At the DFT-PBE level, LiLuO2 in I41/amd shows a density of 7.28 g cm⁻³, a ΔE vs. competing phases of 7 meV per atom and a cohesive energy (E_coh) of 5.92 eV/atom. At the DFT-r2SCAN level, spinel CuCr₂Se₄ shows a density of 5.75 g cm⁻³, a ΔE vs. competing phases of -51 meV per atom, a cohesive energy (E_coh) of 3.71 eV/atom and a total density of states (TDOS) at EF of 0.34 per eV per atom. Experiment gives it a density of 5.818 g/cm³ (spinel, ceramic, X-ray density). According to r2SCAN+rVV10, K₂LiCoBr₆ in P3̄m1, No. 164 has a density of 3.78 g cm⁻³, a ΔE vs. competing phases of 21 meV per atom and a cohesive energy (E_coh) of 3.06 eV/atom. According to r2SCAN+rVV10, LiAuCl₂ in P4₂/mcm, No. 132 has a density of 4.56 g cm⁻³, a ΔE vs. competing phases of 133 meV per atom and a cohesive energy (E_coh) of 3.11 eV/atom. According to DFT-PBE, LaAuIn in P6₃/mmc, No. 194 (treated as non-magnetic) has a density of 9.54 g cm⁻³, a cohesive energy (E_coh) of 3.90 eV/atom and a total density of states (TDOS) at EF of 0.72 per eV per atom. According to r2SCAN+D4, tetraphosphorus nonaoxide in R3̄m, No. 166 has a density of 2.63 g cm⁻³ and a ΔE vs. competing phases of 61 meV per atom. At the r2SCAN+rVV10 level, BaCuVSe₄ in Ama2, No. 40 shows a density of 4.95 g cm⁻³, a ΔE vs. competing phases of 58 meV per atom and a cohesive energy (E_coh) of 4.26 eV/atom. According to r2SCAN+rVV10, Hg2SeO2F2 in P2/c has a density of 7.53 g cm⁻³, a ΔE vs. competing phases of 27 meV per atom and a cohesive energy (E_coh) of 2.75 eV/atom. At the DFT-PBE level, SrSiH₈ in P3̄1c, No. 163 shows a density of 2.09 g cm⁻³, a ΔE vs. competing phases of 32 meV per atom and a cohesive energy (E_coh) of 2.56 eV/atom. At the DFT-r2SCAN level, YRu₄B₄ in P4₂/nmc, No. 137 shows a density of 8.54 g cm⁻³, a ΔE vs. competing phases of 44 meV per atom, a cohesive energy (E_coh) of 6.50 eV/atom and a total density of states (TDOS) at EF of 0.62 per eV per atom. At the DFT-r2SCAN level, PbFCl-type zirconium oxysulfide shows a density of 5.60 g cm⁻³ and a ΔE vs. competing phases of 30 meV per atom. As measured, ZrOS (phase not stated) has a density of 4.87 g/cm³. At the DFT-r2SCAN level, SrLa₂Ru in Pnma, No. 62 shows a density of 5.51 g cm⁻³, a cohesive energy (E_coh) of 4.16 eV/atom and a total density of states (TDOS) at EF of 0.85 per eV per atom. At the r2SCAN+U level, MgV₃O₄ in C2/m, No. 12 shows a density of 5.07 g cm⁻³ and a ΔE vs. competing phases of 11 meV per atom. According to DFT-r2SCAN, CsBaTa₂S₆ in P6̄, No. 174 has a density of 5.28 g cm⁻³, a ΔE vs. competing phases of 18 meV per atom and a cohesive energy (E_coh) of 5.21 eV/atom. At the r2SCAN+U level, Cr₂OCl₂ in Fddd, No. 70 shows a density of 3.36 g cm⁻³ and a ΔE vs. competing phases of 51 meV per atom. According to DFT-r2SCAN, Y₃Ni₂Ge₃Si in Fdd2, No. 43 has a density of 6.11 g cm⁻³, a ΔE vs. competing phases of 53 meV per atom, a cohesive energy (E_coh) of 5.04 eV/atom and a total density of states (TDOS) at EF of 0.60 per eV per atom. According to r2SCAN+rVV10, LiMn₂Zn₂P₃ in Cm, No. 8 has a density of 4.18 g cm⁻³, a ΔE vs. competing phases of 38 meV per atom and a cohesive energy (E_coh) of 3.32 eV/atom. At the LAK level, KZnP in P6̄m2, No. 187 shows a density of 3.03 g cm⁻³. At the r2SCAN+rVV10 level, ordered Hg₀.₅Cd₀.₅S in I4̄2d, No. 122 shows a density of 6.18 g cm⁻³, a ΔE vs. competing phases of 26 meV per atom and a cohesive energy (E_coh) of 2.54 eV/atom. According to DFT-r2SCAN, Yb₂CdPb in Fm3̄m, No. 225 has a density of 10.12 g cm⁻³, a ΔE vs. competing phases of -35 meV per atom, a cohesive energy (E_coh) of 2.57 eV/atom and a total density of states (TDOS) at EF of 0.47 per eV per atom. According to DFT-PBEsol, natisite-type lithium vanadyl silicate has a density of 3.21 g cm⁻³. At the DFT-PBE level, titanium disulfide in Pnma, No. 62 shows a density of 3.45 g cm⁻³, a ΔE vs. competing phases of 119 meV per atom and a cohesive energy (E_coh) of 4.98 eV/atom. In the lab, TiS2 (CdI2 type, P-3m1) shows a cohesive energy of 326.2 kcal/mol. In the lab, TiS2 (P-3m1) shows a density of 3.22 g/cm³ (approximate). According to DFT-r2SCAN, Mn₄FeIr in P4/mmm, No. 123 has a density of 9.58 g cm⁻³, a ΔE vs. competing phases of 39 meV per atom, a cohesive energy (E_coh) of 4.32 eV/atom and a total density of states (TDOS) at EF of 0.48 per eV per atom. According to r2SCAN+rVV10, water in I4₁/amd, No. 141 (treated as non-magnetic) has a density of 1.64 g cm⁻³ and a cohesive energy (E_coh) of 3.57 eV/atom. When H2O (hexagonal, P63/mmc) is measured, the cohesive energy is 3.3365 eV per atom (0 K). When H2O (ice VIII, I41/amd) is measured, the density is 1.5 g/cm³ (110 K). According to DFT-PBE, CeB₂C in R3̄m, No. 166 has a density of 6.08 g cm⁻³, a ΔE vs. competing phases of -35 meV per atom, a cohesive energy (E_coh) of 6.71 eV/atom and a total density of states (TDOS) at EF of 0.50 per eV per atom. According to r2SCAN+rVV10, Mn₂NiAl in I4̄m2, No. 119 has a density of 6.50 g cm⁻³, a cohesive energy (E_coh) of 4.21 eV/atom and a total density of states (TDOS) at EF of 0.31 per eV per atom. At the DFT-r2SCAN level, MnAu₃B in Pmmn, No. 59 shows a density of 15.52 g cm⁻³, a ΔE vs. competing phases of 62 meV per atom, a cohesive energy (E_coh) of 4.08 eV/atom and a total density of states (TDOS) at EF of 0.31 per eV per atom. At the r2SCAN+rVV10 level, CsNi₂Se₃ in R3̄m, No. 166 shows a density of 5.42 g cm⁻³, a ΔE vs. competing phases of 7 meV per atom and a cohesive energy (E_coh) of 3.78 eV/atom. At the DFT-PBE level, ordered Cs₀.₇₅Li₀.₂₅Pb in R3m, No. 160 shows a density of 4.83 g cm⁻³, a ΔE vs. competing phases of 71 meV per atom and a cohesive energy (E_coh) of 2.14 eV/atom. According to rev-vdW-DF2, MoTe₄Br in P1̄, No. 2 has a density of 6.28 g cm⁻³ and a ΔE vs. competing phases of -5 meV per atom. According to DFT-PBE, boron trioxide in I2₁3, No. 199 has a density of 1.41 g cm⁻³ and a cohesive energy (E_coh) of 6.74 eV/atom. When B2O3 (amorphous) is measured, the density is 1.8 g/cm³. When B2O3 (phase not stated) is measured, the cohesive energy is 6.467 eV per atom (heats of formation). At the r2SCAN+D4 level, Cd(OH)2 in Cm shows a density of 4.93 g cm⁻³ and a ΔE vs. competing phases of -28 meV per atom. Measurements on Cd(OH)2 (Cm) find a density of 4.908 g/cm³ (γ, monoclinic Im, powder, X-ray density).